1. cubic Ca₄SiI₃Br (P4̄3m, No. 215): LDA CBM effective mass 0.20 mₑ
2. monoclinic ordered W₀.₅Mo₀.₅SSe (Cm, No. 8), atomically thin sheet, layer count 2: GLLB-SC CBM effective mass 0.45 mₑ
3. orthorhombic HfZrVTiO₈ (Cmm2, No. 35): PBEsol+U (remark: doubtful) CBM effective mass 2.17 mₑ
4. monoclinic HfSn₂S₂Se₄ (Cm, No. 8): r²SCAN+rVV10 CBM effective mass 0.99 mₑ
5. monoclinic ordered In₀.₁₂₅Ga₀.₃₇₅Al₀.₅P₀.₇₅As₀.₂₅ (Pm, No. 6): GGA-PBEsol CBM effective mass 0.30 mₑ
6. orthorhombic ordered Cs₀.₅Rb₀.₅Na₂BO₃ (Pmm2, No. 25): r²SCAN CBM effective mass 0.45 mₑ
7. monoclinic ordered Cs₂Te₂.₅Se₀.₅ (Cm, No. 8): revPBE CBM effective mass 0.44 mₑ
8. Sn4S5Se3 (R3m): r²SCAN CBM effective mass 0.37 mₑ
9. CdZn2O3 (R3): r²SCAN CBM effective mass 0.13 mₑ
10. trigonal boron arsenide (BAs) (P3m1, No. 156): LDA CBM effective mass 0.34 mₑ
11. monoclinic aluminum monoselenide (AlSe) (C2/m, No. 12): PBEsol+D3(BJ) CBM effective mass 0.42 mₑ
12. rhombohedral Co₄Sb₃AsS₄ (R3, No. 146): GGA-PBEsol (remark: doubtful) CBM effective mass 0.63 mₑ
13. TaNbP2O10 (P4mm): GGA-PBEsol CBM effective mass 1.50 mₑ
14. orthorhombic NaGeNO (Pca2₁, No. 29): GGA-PBE CBM effective mass 0.34 mₑ
15. monoclinic Hf₂SnS₆ (C2/m, No. 12), atomically thin sheet, layer count 2: optB88-vdW CBM effective mass 0.51 mₑ
16. monoclinic ordered Mg₀.₁₂₅Cd₀.₃₇₅Hg₀.₂₅Zn₀.₂₅Te (C2, No. 5): GLLB-SC CBM effective mass 0.07 mₑ